When ilmenite CdSnO3 (space group R-3) is calculated with DFT (LDA), the a-axis lattice constant is 5.450 Å, the c is 14.79 Å, the density is 7.311 g/cm³, the mean NN distance is 2.077 Å, the minimum first-shell distance around Sn is 2.045 Å and the first-shell Sn bond distance (max.) is 2.108 Å. Experimentally, it has a = 5.454, c = 14.968 Å (ilmenite). Experimentally, CdSnO3 (perovskite type, Pnma) has a density of 7.615 g/cm³ (X-ray cell volume).

When ZrAl2PbO6 (space group I-42m) (under 10 GPa pressure) is calculated with DFT-PBE, the calculated band-gap energy is 1.85 eV.

We ran PET-OMAD-S (machine-learned potential) on In6PAs5 (space group P3m1) and found that its C44 is 22.78 GPa, its ν_VRH is 0.294, its Vickers hardness predicted by an empirical model is 3.982 GPa, its aggregate compressional wave velocity VP is 4.069 km/s, its shear sound speed (polycrystalline) is 2.199 km/s and its Debye temperature from elastic constants is 241.3 K.

When cubic boron nitride (-1.6% isotropic strain within the (001) plane) is calculated with DFT (r2SCAN), the strain energy Es is 9.289 meV per atom and the mean in-plane stress σ∥ (positive = tensile) is -15.72 GPa.

We ran DFT-PBEsol on titanium aluminum carbide 312 MAX phase and found that its heat of formation is -0.83 eV per atom.

We ran r2SCAN+rVV10 on ordered Cd0.2Mg0.8O (space group I-4m2) (+1.6% isotropic strain within the (001) plane) and found that its volume per atom is 12.6 Å³/atom.

When Sc5InN6 (space group P2/m) is calculated with DFT-PBE, the shear sound speed (polycrystalline) is 5.199 km/s and the Debye temperature from elastic constants is 753.1 K.

When SnVS4 (space group P3m1) (-0.75% isotropic strain within the (0001) plane) is calculated with PET-OMat-S+D3(BJ) (machine-learned potential), the volume per atom is 19.7 Å³/atom.

When SnNaFBr2 (space group P4/mmm) is calculated with PET-MAD-S 1.6 (machine-learned potential), the lowest zone-center optical phonon frequency (negative if imaginary) is -98.64 cm-1.

We ran DFT-PBEsol on Ni3Ru (space group Pmmn) (under +2.25% shear between [001] and [100]) and found that its mean NN distance is 2.471 Å, its minimum first-shell distance around Ru is 2.479 Å and its first-shell Ru bond distance (max.) is 2.527 Å.

When ordered InP0.75As0.25 (space group Cm) (+1% isotropic strain within the (001) plane) is calculated with MACE-MPA-0 (machine-learned potential), the volume per atom is 27.6 Å³/atom.

When ordered Sn0.5Ge0.5O2 (space group Pmn21) is calculated with DFT-PBE, the a-axis lattice constant is 3.082 Å, the lattice constant b is 9.330 Å, the c is 4.631 Å, the density is 6.367 g/cm³, the mean NN distance is 1.963 Å and the minimum first-shell distance around Sn is 2.038 Å.

We ran PBE+D3 on ordered CdSe0.5Te0.5 (space group R3m) (remark: doubtful: it includes the strain energy of another functional's geometry) and found that its ΔE (vs. Pmc21 phase) is 4.65 meV per atom.

When Co (space group Fm-3m) is calculated with DFT-PBE, the Debye temperature from elastic constants is 509.2 K. When it is measured, the Debye temperature is 410 K (cubic).

When Mo2NbV2C5 (space group I4/mmm) is calculated with DFT-PBE, the N(E) within ~0.2 eV of EF is 0.528 states/eV per atom.

We ran DFT-PBE on HfSn3O8 (space group C2/m) and found that its volume per atom is 12.7 Å³/atom.